Simulation summary

Within r²SCAN, LaMg2Ni2 intermetallic in C2/m is found to have an absolute value of the nuclear quadrupole coupling constant of magnesium of 8.58 MHz, a position of the highest-frequency peak in the magnesium NQR spectrum of 2.56 MHz, a zz component of the Ni electric-field-gradient tensor in its principal axis system of 4.16 ×10²¹ V/m², an EFG asymmetry (Ni) of 0.15, an absolute value of the nuclear quadrupole coupling constant of nickel of 16.3 MHz and a position of the highest-frequency peak in the nickel NQR spectrum of 8.17 MHz.
C18H18Cl2N2 in P21/c was studied in r2SCAN+rVV10, where its absolute value of the nuclear quadrupole coupling constant of chlorine equals 67.1 MHz and its position of the highest-frequency peak in the chlorine NQR spectrum equals 33.6 MHz.
ZrTi4Ni intermetallic in P4/mmm was studied in r²SCAN, where its absolute value of the nuclear quadrupole coupling constant of nickel equals 10.9 MHz and its position of the highest-frequency peak in the nickel NQR spectrum equals 5.45 MHz.
EuIr4In2Ge4 (europium iridium indium germanide) in I-42m was studied in r²SCAN, where its absolute value of the nuclear quadrupole coupling constant of indium equals 421 MHz, its position of the highest-frequency peak in the indium NQR spectrum equals 67.8 MHz, its zz component of the Ge electric-field-gradient tensor in its principal axis system equals -18.5 ×10²¹ V/m², its EFG asymmetry (Ge) equals 0.16, its absolute value of the nuclear quadrupole coupling constant of germanium equals 87.6 MHz and its position of the highest-frequency peak in the germanium NQR spectrum equals 14.6 MHz.
K3Sc2InTe6 (potassium scandium indium telluride) in C2/m was studied in r2SCAN+rVV10, where its absolute value of the nuclear quadrupole coupling constant of indium equals 14.0 MHz and its position of the highest-frequency peak in the indium NQR spectrum equals 2.34 MHz.
Na5NbS4Cl2 in Amm2 was studied in r2SCAN+rVV10, where its absolute value of the nuclear quadrupole coupling constant of chlorine equals 3.33 MHz and its position of the highest-frequency peak in the chlorine NQR spectrum equals 1.75 MHz.
Within r2SCAN+rVV10, RbAuI2Br in C2/m is found to have an absolute value of the nuclear quadrupole coupling constant of iodine of 1365 MHz, a position of the highest-frequency peak in the iodine NQR spectrum of 409 MHz, a zz component of the Br electric-field-gradient tensor in its principal axis system of 41.4 ×10²¹ V/m², an EFG asymmetry (Br) of 0.02, an absolute value of the nuclear quadrupole coupling constant of bromine of 309 MHz and a position of the highest-frequency peak in the bromine NQR spectrum of 154 MHz.
Within r2SCAN+rVV10, CsRbSe (cesium rubidium selenide) in Pnma is found to have an absolute value of the nuclear quadrupole coupling constant of rubidium of 7.52 MHz, a position of the highest-frequency peak in the rubidium NQR spectrum of 4.04 MHz, a zz component of the Se electric-field-gradient tensor in its principal axis system of 0.68 ×10²¹ V/m² and an EFG asymmetry (Se) of 0.49.
CaMgIn intermetallic in Pnma was studied in r²SCAN, where its absolute value of the nuclear quadrupole coupling constant of magnesium equals 3.12 MHz, its position of the highest-frequency peak in the magnesium NQR spectrum equals 0.898 MHz, its zz component of the In electric-field-gradient tensor in its principal axis system equals 7.68 ×10²¹ V/m², its EFG asymmetry (In) equals 0.55, its absolute value of the nuclear quadrupole coupling constant of indium equals 143 MHz and its position of the highest-frequency peak in the indium NQR spectrum equals 23.3 MHz.
PrMnGe (praseodymium manganese germanide) in P4/nmm was studied in r²SCAN, where its absolute value of the nuclear quadrupole coupling constant of germanium equals 9.22 MHz and its position of the highest-frequency peak in the germanium NQR spectrum equals 1.54 MHz.
Within r²SCAN, Hf3Ti3CoTe2 (hafnium titanium cobalt telluride) in P-62m is found to have an absolute value of the nuclear quadrupole coupling constant of titanium of 14.3 MHz, a position of the highest-frequency peak in the titanium NQR spectrum of 2.95 MHz, a zz component of the Co electric-field-gradient tensor in its principal axis system of 2.98 ×10²¹ V/m², an EFG asymmetry (Co) of 0.01, an absolute value of the nuclear quadrupole coupling constant of cobalt of 30.3 MHz and a position of the highest-frequency peak in the cobalt NQR spectrum of 6.49 MHz.
Ti2NiPdAu2Al2 in P-4m2 was studied in r²SCAN, where its absolute value of the nuclear quadrupole coupling constant of nickel equals 0.841 MHz, its position of the highest-frequency peak in the nickel NQR spectrum equals 0.420 MHz, its zz component of the Pd electric-field-gradient tensor in its principal axis system equals 0.65 ×10²¹ V/m², its EFG asymmetry (Pd) equals 0.00, its absolute value of the nuclear quadrupole coupling constant of palladium equals 10.4 MHz and its position of the highest-frequency peak in the palladium NQR spectrum equals 3.12 MHz.
TiNiPd6 intermetallic in P4/mmm was studied in r²SCAN, where its absolute value of the nuclear quadrupole coupling constant of nickel equals 7.87 MHz and its position of the highest-frequency peak in the nickel NQR spectrum equals 3.94 MHz.
Within r2SCAN+rVV10, CsLa2CuTeSe3 in Cmcm is found to have an absolute value of the nuclear quadrupole coupling constant of lanthanum of 11.7 MHz, a position of the highest-frequency peak in the lanthanum NQR spectrum of 2.37 MHz, a zz component of the Cu electric-field-gradient tensor in its principal axis system of -1.69 ×10²¹ V/m², an EFG asymmetry (Cu) of 0.32, an absolute value of the nuclear quadrupole coupling constant of copper of 9.00 MHz and a position of the highest-frequency peak in the copper NQR spectrum of 4.58 MHz.
Co2HfIn intermetallic in P4/mmm was studied in r²SCAN, where its absolute value of the nuclear quadrupole coupling constant of hafnium equals 754 MHz, its position of the highest-frequency peak in the hafnium NQR spectrum equals 162 MHz, its zz component of the In electric-field-gradient tensor in its principal axis system equals -11.4 ×10²¹ V/m², its EFG asymmetry (In) equals 0.00, its absolute value of the nuclear quadrupole coupling constant of indium equals 212 MHz and its position of the highest-frequency peak in the indium NQR spectrum equals 35.4 MHz.
Within r²SCAN, Sr2MgAu4Ge3 in P-4m2 is found to have an absolute value of the nuclear quadrupole coupling constant of magnesium of 0.984 MHz and a position of the highest-frequency peak in the magnesium NQR spectrum of 0.295 MHz.
Within r²SCAN, zinc aluminum selenide (ZnAl2Se4) in I-42m is found to have an absolute value of the nuclear quadrupole coupling constant of aluminum of 0.748 MHz, a position of the highest-frequency peak in the aluminum NQR spectrum of 0.224 MHz, a zz component of the Se electric-field-gradient tensor in its principal axis system of -16.9 ×10²¹ V/m² and an EFG asymmetry (Se) of 0.30.
Within r2SCAN+rVV10, K3Bi2ScSe6 (potassium bismuth scandium selenide) in C2/m is found to have an absolute value of the nuclear quadrupole coupling constant of scandium of 2.34 MHz and a position of the highest-frequency peak in the scandium NQR spectrum of 0.495 MHz.
CaThBr6 (calcium thorium bromide) in Pmma was studied in r2SCAN+rVV10, where its absolute value of the nuclear quadrupole coupling constant of thorium equals 1485 MHz and its position of the highest-frequency peak in the thorium NQR spectrum equals 434 MHz.
Within r²SCAN, TaVRu intermetallic in I4mm is found to have an absolute value of the nuclear quadrupole coupling constant of vanadium of 0.550 MHz, a position of the highest-frequency peak in the vanadium NQR spectrum of 0.118 MHz, a zz component of the Ru electric-field-gradient tensor in its principal axis system of -2.87 ×10²¹ V/m², an EFG asymmetry (Ru) of 0.00, an absolute value of the nuclear quadrupole coupling constant of ruthenium of 32.0 MHz and a position of the highest-frequency peak in the ruthenium NQR spectrum of 9.59 MHz.
Within r2SCAN+U, MnTaO5 (manganese tantalum oxide) in Pnma is found to have an absolute value of the nuclear quadrupole coupling constant of tantalum of 305 MHz and a position of the highest-frequency peak in the tantalum NQR spectrum of 60.6 MHz.
BaCuPdF6 in C2 was studied in r2SCAN+U, where its absolute value of the nuclear quadrupole coupling constant of copper equals 138 MHz and its position of the highest-frequency peak in the copper NQR spectrum equals 69.0 MHz.
Within r²SCAN, ScZr2As2 (scandium zirconium arsenide) in P4/mbm is found to have an absolute value of the nuclear quadrupole coupling constant of zirconium of 26.7 MHz, a position of the highest-frequency peak in the zirconium NQR spectrum of 8.00 MHz, a zz component of the As electric-field-gradient tensor in its principal axis system of 2.43 ×10²¹ V/m², an EFG asymmetry (As) of 0.91, an absolute value of the nuclear quadrupole coupling constant of arsenic of 18.3 MHz and a position of the highest-frequency peak in the arsenic NQR spectrum of 10.3 MHz.
LaHfNi4Al2 intermetallic in P-6m2 was studied in r²SCAN, where its absolute value of the nuclear quadrupole coupling constant of hafnium equals 1000 MHz, its position of the highest-frequency peak in the hafnium NQR spectrum equals 214 MHz, its zz component of the Al electric-field-gradient tensor in its principal axis system equals 4.01 ×10²¹ V/m², its EFG asymmetry (Al) equals 0.00, its absolute value of the nuclear quadrupole coupling constant of aluminum equals 14.2 MHz and its position of the highest-frequency peak in the aluminum NQR spectrum equals 4.27 MHz.